Calculated properties

When ordered Sc0.75Al0.25N (space group R-3m, #166) is calculated with r²SCANh, the theoretical energy band gap is 1.2 eV. When Cl3Cs2K (space group P-3m1, #164) is calculated with r²SCAN (remark: doubtful), the harmonic average of the effective mass of holes over crystal directions is 2.034 m_e. When MoN2Zn (space group P63mc, #186) ((10-10) biaxial strain, ε = +3%) is calculated with PET-MAD-S 1.6 (machine-learned potential), the V/N is 11 Å3/atom. We ran PBEsol on Al2Pd (space group Fm-3m, #225) ((001) biaxial strain, ε = +3.6%) (remark: without LO-TO splitting) and found that its highest optical phonon frequency at Γ is 317 cm^-1. We ran optPBE-vdW on CuTa8 (space group I4/mmm, #139) and found that its V/N is 18 Å3/atom. When AlF6La (space group R-3, #148) is calculated with SevenNet-l3i5 (machine-learned potential) (remark: without LO-TO splitting), the highest optical phonon frequency at Γ is 594 cm^-1. We ran r²SCAN on CuHfZr2 (space group P4/mmm, #123) ((001) biaxial strain, ε = +0.8%) and found that its min. optical phonon freq. at Γ (imag. as negative) is 96.55 cm^-1. We ran optB88-vdW on AlGa2N4Sc (space group P-4m2, #115) and found that its V/N is 12 Å3/atom. When Bi4Li6LuY (space group C2/m, #12) is calculated with r²SCAN, the min. optical phonon freq. at Γ (imag. as negative) is 45.22 cm^-1. Measurements on unstrained WS2 (3R, R3m) find an optical gap of 2.07 eV. We ran HSE06+D3(BJ) on 3R-WS2 (space group R3m) (+1.5% shear strain between [1-100] and [11-20]) and found that its theoretical energy band gap is 1.6 eV. When AgAuInSn (space group P42/mmc, #131) is calculated with SevenNet-0 (machine-learned potential) (remark: doubtful: it relaxed to a cell whose proportions differ from the given one's by over 8%; without LO-TO splitting), the highest optical phonon frequency at Γ is 108 cm^-1. We ran MACE-MPA-0 (machine-learned potential) on Ag2Cs2Te4Ti (space group C222, #21) and found that its GH is 8.03 GPa, its Hill-averaged Young's modulus is 20.27 GPa, its Poisson's ratio (Voigt–Reuss–Hill average) is 0.262, its polycrystalline longitudinal elastic wave velocity vl is 2.206 km s⁻¹, its aggregate shear-wave velocity VS is 1.253 km s⁻¹ and its θD from the mean sound velocity is 123.9 K. When BiInO2S (space group P4mm) (on the lattice of BiGaO2S) is calculated with r²SCAN, the min. optical phonon freq. at Γ (imag. as negative) is 103.7 cm^-1, the relative permittivity εr (electronic contribution, averaged over directions) is 6.481, the zero-frequency electronic refractive index (directional average) is 2.546 and the birefringence n∥ − n⊥ relative to the optic axis is -0.307. When F2Ir2SSe (space group Pm, #6) is calculated with PET-MAD-S 1.6+D3(BJ) (machine-learned potential), the Γ-point frequency of the computational cell's topmost phonon branch is 417.6 cm^-1 and the E_mix (ref. IrSF and IrSeF, both R3m) is -1.611 meV per atom. We ran DD-RSH-CAM on BaSnWO6 (space group P312) (on the lattice of BaPtWO6) and found that its theoretical energy band gap is 5.6 eV. When ordered Mg2Ge0.5Sn0.5 (space group R-3m, #166) is calculated with LDA, the min. optical phonon freq. at Γ (imag. as negative) is 67.15 cm^-1. We ran PET-OMat-S (machine-learned potential) on Co4Ge4Zr3 (space group Immm, #71) ((001) biaxial strain, ε = -0.8%) and found that its V/N is 15 Å3/atom. We ran PBEsol on Ag2BaSe2 (space group P-3m1, #164) (in the SrAg2Se2 lattice) and found that its min. optical phonon freq. at Γ (imag. as negative) is 47.14 cm^-1. When La2AlIn3Te6 (space group Cm) is calculated with PBEsol, the K0 is 32 GPa. We ran PBEsol on MgMoRh2 (space group P4/mmm, #123) (remark: without LO-TO splitting) and found that its highest optical phonon frequency at Γ is 295 cm^-1. We ran EAM (force field) on AgNiPt8 (space group P2/m, #10) and found that its K0 is 254 GPa. We ran MS1 on BaO3Pd (space group P63mc, #186) and found that its V/N is 15 Å3/atom. We ran PET-MAD-S 1.6+D3(BJ) (machine-learned potential) on InAlCl6 (space group C2) and found that its GH is 11.79 GPa, its Hill-averaged Young's modulus is 29.63 GPa and its Poisson's ratio (Voigt–Reuss–Hill average) is 0.257. We ran SevenNet-0 (machine-learned potential) on Cr3CuIr2Zr6 (space group Cmmm, #65) and found that its min. optical phonon freq. at Γ (imag. as negative) is 45.15 cm^-1.